Computed values

[PW6B95-D3(BJ)//ωB97X-D3(BJ)] gas-phase proton-transfer reaction Pt(CH₃)₂(CO)₂ + HCOOH → Pt(HCOO)(CH₃)(CO)₂ + CH₄ (remark: the same calculation in ωB97M-V missed its lab check on transition metals' reaction enthalpies): H(products) − H(reactants) at 298 K = -66.5 kJ mol⁻¹
[r²SCAN+rVV10] clean W(100) surface after uptake of 2.5 F atoms/nm², reaction HF(g) → F(surface) + 1/2 H2(g), 0.80 nm² supercell (remark: this method missed its lab check; r2SCAN+rVV10's magnetism here may be an artefact): mean reaction energy between zero coverage and this coverage = -1.97 eV
[PBEsol ΔSCF on r²SCAN+rVV10 geometries] bare θ-TaN(0001), ending in Ta, surface Ta atom (bonded to 3 N, and to Mo and Cl of the adsorbate; level with the adsorbate-free surface's top heavy atom) beside reacted MoO2Cl2 (split into ClMo (on Ta), 2 × O (on Ta) and Cl (on Ta)), adsorbate coverage of 1.12 per nm² (remark: its lab check passed, but had no case like this; the surface is metastable, as it has a lower form; its calibration, in a metal, may not carry over; other products may be lower): Ta 4f7/2 binding energy (referenced to the Fermi level, calibrated to one measured line) = 22.43 eV
[rev-vdW-DF2] solid Fe(C8H7)(C5H5) (C8H7 has SMILES CC#Cc1ccc[cH-]1), 4 formula units per primitive cell of the P1̄ molecular crystal: D_calc = 1.525 g/cm³, lowest zone-center optical phonon frequency = 23 1/cm
[r²SCAN + transition-state theory] interstitial H in amorphous In-Ga-Sn-Zn oxide (In:Ga:Sn:Zn = 2:1:1:2), 145-atom sample no. 3 (remark: a learned potential made the glass; not checked against measurements): ratio of proton to deuteron diffusivity at 100 °C = 2.6, ratio of proton to deuteron diffusivity at 200 °C = 1.9, ratio of proton to deuteron diffusivity at 300 °C = 1.7, ratio of proton to deuteron diffusivity at 400 °C = 1.6
[HSE] Ga substituting for Al near the interface of Al₂O₃ on Al₀.₂₅Ga₀.₇₅N(0001), Al₂O₃/Al₀.₂₅Ga₀.₇₅N interface #2 (N-polar, (0001̄)), 4.8 Å on the amorphous Al₂O₃ side, bonded to 5 O (remark: one site in one model): total spin magnetization in charge state 0 = 0.00 Bohr magnetons, distance from the Ga atom to its nearest bonded neighbor, O, in the 0 charge state = 1.801 Å, IAO atomic charge of Ga for the defect in charge state 0 = 1.15 e
[r²SCAN] antipolar Pbca phase of ZrO₂ with Y and V substituted on 9.38% and 9.38% of the cation sites, respectively, 0 GPa, Zr₂₆Y₃V₃O₆₄ quasirandom supercell, single configuration (remark: not checked against measurements): minimum pseudocubic lattice parameter = 5.041 Å, intermediate pseudocubic lattice parameter = 5.104 Å, maximum pseudocubic lattice parameter = 5.266 Å
[PBEsol on HSE06 geometries] wurtzite aluminum nitride, (Sc(Al) + V(N)) complex, charge -1, spin 1, about Cs symmetry, nucleus: Al with 4 N at 1.86 to 1.93 Å, 3.05 Å from the atom with the most spin: ²⁷Al C_Q = 3.36 MHz, integrated spin magnetization in the atom's Voronoi volume = 0.047 electrons
[LC-ωPBE-D3(BJ)/SMD//B3LYP-D4] aqueous oxidation of the Si-Ge bond of SiH-Ge at a corner of a ten-atom cage cut from silicon and capped with H, as on a (111) face, with Si elsewhere (a cluster model of SiGe) by peracetic acid, one-step oxidation, [etchant] = 1 M, 3 extra explicit H2O (remark: this method missed its lab check; the change with temperature is unreliable; ωB97M-V's barriers for Ge and SiGe are far above those from measured etch rates): log10 of the Eyring rate constant per bond (s⁻¹) at 80 °C and 1 M etchant = -9.5
[GGA-PBEsol] Ni diffusion within the Σ5 symmetric tilt grain boundary with (310) boundary plane and [001] tilt axis in fcc Rh (remark: the same calculation in r2SCAN missed its lab check): diffusion barrier of the Ni interstitial or interstitialcy along [001] = 1.10 eV
[r²SCAN-D4//ωB97X-D3(BJ)] reactant complex of the gas-phase ligand exchange Ni(acac)2 + Si2H6 → NiH(acac) + CH3C(O)CHC(CH3)OSiH2SiH3, triplet; acac: acetylacetonate (remark: not checked against measurements; a ground state's spin is unsure): H(298 K) − ΣH(free reactants, 298 K) = -25.6 kJ mol⁻¹
[rev-vdW-DF2 on r²SCAN+rVV10 geometries] amorphous As2Se3, reaction As-Se + HF → As-F + H-Se of one molecule with one As-Se bond, mean over 3 typical bonds (remark: the same calculation in r2SCAN+rVV10 missed its lab check on reaction energies; a learned potential made the glass): overall reaction energy from the free gas molecule and guest-free glass to the product (negative if downhill) = 0.42 eV
[rev-vdW-DF2] α-cristobalite SiO₂(101) surface with 4.9 single silanol groups per nm², band of the O-H stretch of weakly hydrogen-bonded OH bonded to Si (the 2nd highest in wavenumber of 3 such; one mode per cell) at the reacting site after the step Hf-O-H* + HfCl4 → Hf-O-HfCl3* + HCl (earlier: HfCl4 binds at O-H and loses Cl as HCl, then H2O replaces the grafted group's Cl with OH, releasing HCl (three times)), 1.6 nm² surface cell (remark: the product may have lower forms): mean length of the bonds involved in the stretch = 0.979 Å
[r²SCAN on HSE06 geometries] monoclinic ZrO2 (space group P21/c), Ga on Zr's site next to Sc on Zr's site, charge -1, spin 1/2, about C1 symmetry, nucleus: Sc with 7 O at 2.06 to 2.29 Å, part of the defect, 2.29 Å from the atom with the most spin (remark: transition-metal guests' couplings missed their lab check; this charge is never the stable one): Fermi contact hyperfine coupling of ⁴⁵Sc = -13.0 MHz, b(⁴⁵Sc) (where A_∥ = a + 2b) = 0.31 MHz
[r²SCAN] zinc-blende InP (space group F-43m), Au migration by the interstitial mechanism, path: the lowest for long-range travel, charge +1: E_m = 0.67 eV
[r²SCAN] In-Ga-Zn oxide (amorphous, 1:2:1 metal atomic ratio), O atom (bonded to 2 Ga and 1 Zn; 2.76 Å from the defect) at an O vacancy holding one H (charge -1; as H on metal; the missing O was bonded to 1 In, 1 Ga and 1 Zn; nearest metals In at 1.6 Å, Zn at 1.9 Å, Ga at 2.1 Å, Ga at 3.1 Å and Ga at 3.3 Å) (remark: such values missed their lab check; a learned potential made the glass; it may ionize in a larger cell; metals trap two of the electrons, and in HSE06 such forms are almost never as stable as charge +1; includes a lasting rearrangement of the glass): C_Q(¹⁷O) = 4.77 MHz, EFG tensor asymmetry = 0.47
[r²SCAN on HSE06 geometries] theta-alumina, (Hᵢ + Hᵢ) complex, charge +1, spin 1/2, about C1 symmetry, nucleus: O with 4 Al at 1.82 to 2.00 Å, 2.25 Å from the atom with the most spin (remark: this charge is never the stable one): electric quadrupole interaction constant eQV_zz/h of O-17 = -0.81 MHz, integrated spin magnetization in the atom's Voronoi volume = 0.029 electrons
[DD-PBE0 on HSE06 geometries] m-hafnium oxide, (Nb(Hf) + V(O)) complex, charge -3, spin 1, on the O site with 3 Hf at a mean 2.08 Å, about C1 symmetry, nucleus: Nb with 4 O at 2.10 to 2.24 Å and 1 Hf at 2.78 Å, part of the defect and with the most spin (remark: not checked against measurements; the ground state is unsure): ⁹³Nb quadrupole coupling constant e²Qq/h = -78.5 MHz
[rev-vdW-DF2] clean Al(111) single-crystal surface, ordered monolayer of the thiol C11H24OS (R-SH → RS* + ½ H2, R = 11-hydroxyundecyl), coverage 3.63 molecules nm⁻², 1 per surface cell (remark: not checked against measurements): WF of the uncoated surface = 4.27 eV
[binary-encounter-Bethe (BEB) theory on G0W0 levels//ωB97X-D3(BJ)] gaseous BH(OH2), name: aquahydridoboron (remark: not checked against measurements; a structure keeps a stray imaginary mode): total electron impact ionisation cross-section at 50 eV = 5.99 Å², total electron impact ionisation cross-section at 70 eV = 6.06 Å², total electron impact ionisation cross-section at 100 eV = 5.72 Å², total electron impact ionisation cross-section at 200 eV = 4.41 Å², total electron impact ionisation cross-section at 500 eV = 2.55 Å², total electron impact ionisation cross-section at 1000 eV = 1.54 Å²
[binary-encounter-Bethe (BEB) theory on G0W0 levels//ωB97X-D3(BJ)] gaseous CuBr, name: copper monobromide (remark: not checked against measurements): total electron impact ionisation cross-section at 70 eV = 7.50 Å², total electron impact ionisation cross-section at 100 eV = 7.62 Å², total electron impact ionisation cross-section at 200 eV = 6.74 Å², total electron impact ionisation cross-section at 500 eV = 4.51 Å², total electron impact ionisation cross-section at 1000 eV = 2.92 Å²
[r²SCAN+rVV10] ClF₃ on bare wurtzite-structured ZnO(101̄0), adsorbed without dissociation, 0.75/nm² (remark: not checked against measurements; at best metastable, as a reacted form is lower in r2SCAN+rVV10): binding energy to the surface (negative if bound) = -2.15 eV
[HISS] interstitial C near the interface of amorphous HfO2 on amorphous InGaZn4O7, 4.5 Å into the amorphous InGaZn4O7 from interface 2, bonded to 3 O at charge +4, bonded to 1 Ga + 2 O at charge +2 (remark: one site in one model; a metastable level in HSE06; includes a wider rearrangement of the stack; the defect moves or rebonds away from this site; not converged with the cell's size; the same calculation in HSE06 missed its lab check): defect level (+3/+2) above E_V of a-InGaZn₄O₇ = 2.40 eV
[LAK on r²SCAN geometries] a-InGaZnO₄ (cooling rate 3 K/ps), O atom (bonded to 1 In, 1 Ga and 1 Zn; 2.12 Å from the defect) at an O vacancy (charge +2; the missing O was bonded to 1 Ga and 2 Zn; nearest metals Zn at 2.1 Å, Ga at 2.1 Å, Zn at 2.9 Å, In at 2.9 Å and Ga at 3.1 Å) (remark: such values missed their lab check; a learned potential made the glass; includes a lasting rearrangement of the glass): C_Q(¹⁷O) = 3.99 MHz
[HSE06 on r²SCAN+rVV10 geometries] polar orthorhombic (Pca21) HfO2 with Ba on 6.25% of the cation sites and compensating vacancies on 3.12% of the O sites, clamped to the polar phase's (111) plane at 0% biaxial strain, in its own lowest orientation, one quasi-random Hf30Ba2O62 cell (remark: not checked against measurements): highest occupied level relative to that of the polar Pca2_1 film, aligned at the anions = 0.00 eV, E_CBM − E_CBM(polar Pca21 film), aligned at the anions = 0.00 eV
[ωB97M-V/SMD//B3LYP-D4] intermediate IM2 in the Sn-O bond-breaking reaction of HF₂⁻(aq) with the SnO₂ model cluster Sn(OH)₃-OSn(OH)₃, no further explicit waters, etchant at 1 mol/L, a path on which the metal first binds the new group; at this point: with the bond whole and a new group other than water on the metal: Wiberg bond index of the Sn–O bond to the leaving group = 0.67, net atomic charge of the tin centre from intrinsic atomic orbitals = 2.03 e, charge of the departing O atom in the intrinsic atomic orbital basis = -1.05 e
[HSE] As on Si's site near the interface of SiO2 on Si0.75Ge0.25(001) strained to Si, 1.2 Å into the amorphous SiO2 from interface 1, at a site bonded to 4 O (remark: one site in one model; includes a wider rearrangement of the stack; the defect moves or rebonds away from this site; this method missed its lab check): E_t − E_v (0/-1), Si₀.₇₅Ge₀.₂₅ = 0.34 eV, trap level (0/-1) below E_C of Si₀.₇₅Ge₀.₂₅ = 0.58 eV, defect level (0/-1) above E_V of a-SiO₂ = 4.16 eV, (0/-1) charge transition level below the CBM of amorphous SiO₂ = 3.32 eV
[r²SCAN molecular dynamics] Si(100)-(2×1):H with one H per dimer Si atom, one impact of a neutral 5 eV H atom, normal incidence, aim point 0.1 Å from the highest-lying Si, line–atom distances 0.58 Å (H, 1.4 Å above top) and 0.10 Å (Si, at top), 0 K slab, depth = distance below the highest host atom, negative when above (remark: the total energy wasn't well conserved; one trajectory, not a mean): rise in potential energy 11.9 fs into the simulation = 2.38 eV, rise in potential energy 14.9 fs into the simulation = 0.92 eV, rise in potential energy 22 fs into the simulation = 2.82 eV, rise in potential energy 29.4 fs into the simulation = 2.41 eV, rise in potential energy 36.9 fs into the simulation = 3.11 eV, rise in potential energy 44.8 fs into the simulation = 2.35 eV
[GGA-PBEsol] polar o-Hf₀.₅Zr₀.₅O₂ with 12.5% of the cations replaced by Ga and 3.12% of the O sites left vacant as compensation, lattice-matched to the polar phase's (001) plane under 0% biaxial strain, own minimum-energy orientation, cation disorder from a single Hf₁₄Zr₁₄Ga₄O₆₂ SQS (remark: not checked against measurements): minimum pseudocubic lattice parameter = 5.013 Å, intermediate pseudocubic lattice parameter = 5.056 Å, maximum pseudocubic lattice parameter = 5.244 Å
[r²SCAN ΔSCF] amorphous In-Zn oxide (In:Zn = 1:2), O atom (neighbours Zn at 1.84 Å (which has 3 O), Zn at 1.89 Å (4 O), In at 2.02 Å (5 O); 3.56 Å from the defect) at an O vacancy (charge 0; the missing O was bonded to 1 In and 3 Zn; nearest metals Zn at 1.7 Å, In at 2.4 Å, Zn at 2.4 Å, Zn at 2.7 Å and Zn at 3.0 Å) (remark: not checked against measurements; a learned potential made the glass): O 1s XPS binding energy shift vs. the mean over O atoms in the defect-free film = 0.05 eV
[r²SCAN] MgO (space group Fm-3m), Al on Mg's site next to N on O's site, charge 0, atom: N with 1 Al at 1.90 Å and 5 Mg at 2.07 to 2.14 Å, part of the defect: ground-state partial charge on nitrogen from Bader analysis = -2.33 e
[RPBE + Boltzmann transport] AlScAu₂ (space group Fm3̄m) (remark: the same calculation in r2SCAN missed its lab check; the phonons aren't converged; the lattice has imaginary phonons at 295 K in one or more functionals): electron-phonon resistivity ρ_e-ph at T = 295 K = 33.4 uOhm cm, electron-phonon resistivity ρ_e-ph at T = 373 K = 41.8 uOhm cm